{"formula": "CaVO₂", "sg": "R3̄m", "case": "temperature: 300", "xc": "r2SCAN meta-GGA", "remark": "without scattering by spins", "r2SCAN-BTE phonon thermal conductivity at 300 K, maximised over all directions [W m-1 K-1]": 31.76, "isotopically pure average lattice thermal conductivity at 300 K (r2SCAN, BTE) [W m-1 K-1]": 31.16, "κph,a (300 K, r2SCAN BTE) [W m-1 K-1]": 31.76, "κL along b at 300 K (r2SCAN, phonon BTE) [W m-1 K-1]": 31.76, "c-axis κ_lat at 300 K from first-principles Boltzmann transport (r²SCAN) [W m-1 K-1]": 27.93}
{"formula": "Ba₂Os₃IrB₃C", "sg": "Pmm2", "xc": "r2SCAN meta-GGA", "crystal density [g/cm³]": 10.03, "cohesive energy (E_coh) [eV atom⁻¹]": 6.40, "total DOS at the Fermi energy [per eV per atom]": 0.518}
{"formula": "Sr3NdGe4O12", "sg": "Im-3m", "xc": "r²SCAN+rVV10", "633 nm reflectivity contrast between light polarizations [points]": 0, "mean interband contribution to Im ε between 800 and 2500 nm": 0.0, "mean absorption cross section per unit volume of a small sphere in water at wavelengths from 700 to 1350 nm [μm² per μm³]": 36.8, "mean absorption cross section per unit volume of a small sphere in water at wavelengths from 400 to 700 nm [μm² per μm³]": 1.3}
{"formula": "Ti₂SnO₆", "sg": "P3̄1m", "xc": "r2SCAN meta-GGA", "r2SCAN-BTE phonon thermal conductivity at 300 K, maximised over all directions [W m-1 K-1]": 8.29}
{"formula": "Tl2PdAs4Se8", "sg": "P-1", "xc": "r²SCAN+rVV10", "crystal density [g/cm³]": 5.84, "E_compound − E_competing phases [meV atom⁻¹]": 87, "cohesive energy (E_coh) [eV atom⁻¹]": 3.04}
{"formula": "DyMgPdAg", "sg": "F-43m", "case": "(110) surface", "xc": "r2SCAN meta-GGA", "specific surface energy [J m⁻²]": 1.03}
{"formula": "Rb₂K₄O", "sg": "P2₁/m", "xc": "r2SCAN meta-GGA", "net magnetic moment μ [μB/atom]": 0.00}
{"formula": "InGa3Se4", "sg": "P63mc", "xc": "r²SCAN+rVV10", "G [GPa]": 18, "elastic modulus (E) [GPa]": 46}